Calculated properties

We ran transition-state theory on rev-vdW-DF2//r²SCAN+rVV10 on the reaction Hf(NEtMe)4 → Hf(NEtMe)3* + NEtMe* (Hf(NEtMe)4 = tetrakis(ethylmethylamido)hafnium) on amorphous HfO₂ with 6.7×10¹⁴ OH/cm² (1.19 nm² supercell, gas pressure 10 Pa) (remark: this method missed its lab check on sticking probabilities; crowded by its periodic images; includes a rearrangement of the surface; one patch of a glass that a learned potential made; the product can fall back, so it assumes a further step that takes 1 s; with estimated vibrations) and found that its log10 of the net rate per site in s⁻¹ at 150 °C, for this reaction in the absence of competing ones is -15.8, its log10 of the net rate per site in s⁻¹ at 250 °C, for this reaction in the absence of competing ones is -15.9, its log10 of the net rate per site in s⁻¹ at 350 °C, for this reaction in the absence of competing ones is -16.6 and its log10 of the net rate per site in s⁻¹ at 450 °C, for this reaction in the absence of competing ones is -17.1.